First-principles data

[ωB97M-V/SMD//B3LYP-D4] TS2 of Si–Ge bond oxidation by HO2⁻(aq), Si(GeH3)(OH)2–GeH3 model cluster of SiGe, 4 further explicit waters, etchant at 1 mol/L, multistep oxidation; at this point: Ge-O forms, Si-Ge breaks, O-O breaks and H transfer: Si-Ge Wiberg bond order (bond to the leaving group) = 0.61, IAO-derived charge of the silicon center = 1.32 e, IAO charge on the leaving Ge = 0.12 e
[ωB97M-V/SMD//B3LYP-D4] intermediate species in Si–Ge bond rupture through attack of HF2⁻ on SiH2(GeH3)-GeH3 (a molecular model of SiGe) in aqueous medium, 1 further explicit water, etchant at 1 mol/L, associative path; at this point: adduct: Si-Ge Wiberg bond order (bond to the leaving group) = 0.76, IAO-derived charge of the silicon center = 0.60 e, IAO charge on the leaving Ge = 0.00 e, Wiberg bond index (WBI) for the new Si-F bond = 0.30
[ωB97M-V/SMD//B3LYP-D4] second transition state of water attack on the SiGe model cluster Si(OH)3-Ge(SiH3)3 in aqueous solution (Si–Ge cleavage pathway), 3 further explicit waters, in pure water, associative path; at this point: Si-Ge breaks and H transfer: Si-Ge Wiberg bond order (bond to the leaving group) = 0.62, IAO-derived charge of the silicon center = 1.69 e, IAO charge on the leaving Ge = -0.49 e